Simulation summary

According to PBE+D3(BJ), N substituting for S in cinnabar (HgS) in P3221 (1 in 12) has a substitution energy of 3.7 eV.